First-principles data

## Si-I, Zn substitutional complexed with an In substitutional, charge 0, spin 1/2, about Cs symmetry, nucleus: Si with 3 Si at 2.33 to 2.37 Å and 1 Zn at 2.38 Å, with the most spin, mean of 2 alike
r2SCAN on HSE06 geometries results
remark: the cell is far too small for this state; the isotropic part lacks core polarization
²⁹Si Fermi contact term: -32.0 MHz
anisotropic HF interaction constant b for ²⁹Si (defined by A∥ = a + 2b): -12.5 MHz

## B-doped SiGe (F-43m, 7.3×10²⁰ cm⁻³, 3.12% of Si sites substituted), ordered alloy, neutral dopants in a periodic supercell, undoped r2SCAN lattice parameters, without SOC
LAK on r2SCAN geometries results
remark: not checked against measurements
energy of the L-point electron valley measured from the conduction-band edge, without doping: 0.451 eV
doping shift ΔEL − ΔEc of the CB valley at L relative to the band edge: -0.028 eV

## gaseous SiF3(dmp)⁺, doublet, rearranged, cation of: (3-dimethylaminopropyl)trifluorosilane
ωB97X-D3(BJ) results
ZPE: 4.846 eV

## Al(CH₃)ClF adsorbate on Al₃Ti(110), Al-terminated
detailed balance with unit sticking on rev-vdW-DF2 results
remark: this method missed its lab check on binding energies
common logarithm of the desorption rate coefficient k_des in s⁻¹ at 200 °C: -1.1
common logarithm of the desorption rate coefficient k_des in s⁻¹ at 300 °C: 2.1
common logarithm of the desorption rate coefficient k_des in s⁻¹ at 400 °C: 4.3